First-principles data

K2ScTlI6 in No. 146, I-site Te (site 2 of 2), substitution level 1/24 by DFT-PBEsol => substitution energy 2.2 eV
SnPt2Se6, Sn-site Pb in a sheet, substitution level 1/4 by MACE-MPA-0 (machine-learned potential) => substitution energy 1.0 eV
rhombohedral LAO, Al-site Sn, substitution level 1/8 by DFT-HSE06 (remark: doubtful: it includes the strain energy of another functional's geometry) => substitution energy 8.1 eV
Zr2TaNb3N6 in Pm, O substituting for N (next to 3 Nb and 3 Zr), 1 in 12 by DFT-PBEsol (remark: doubtful: it relaxed to a cell whose proportions differ from the given one's by over 8%) => substitution energy -1.1 eV
CaHfCu4Al2 in No. 187, Hf-site Ti, substitution level 1/4 by DFT-r2SCAN => substitution energy 0.3 eV
HfMoAs in No. 157, As-site Sn (9-fold site), substitution level 1/9 by DFT-HSE06 (remark: doubtful: it includes the strain energy of another functional's geometry) => substitution energy 2.1 eV
HfRu3C in No. 221, Hf-site Ta, substitution level 1/8 by DFT-PBEsol => substitution energy 1.0 eV
magnesium orthosilicate in No. 36, Mg-site Ge (6-fold site), substitution level 1/20 by r2SCAN+D3(BJ) => substitution energy 6.2 eV
CaMg2Au2 in No. 10, Au-site Pd, substitution level 1/12 by r2SCAN+rVV10 => substitution energy 0.0 eV
1T-silicon ditelluride in No. 164, Si-site Ru, substitution level 1/9 by DFT-r2SCAN (remark: doubtful: it includes the strain energy of another functional's geometry) => substitution energy -1.2 eV
B3 beryllium selenide, Be-site Fe, substitution level 1/27 by MACE-MPA-0 (machine-learned potential) => substitution energy 2.1 eV
rock-salt HfN in Fm-3m, Ni substituting for Hf, 1 in 16 by DFT-r2SCAN => substitution energy 3.0 eV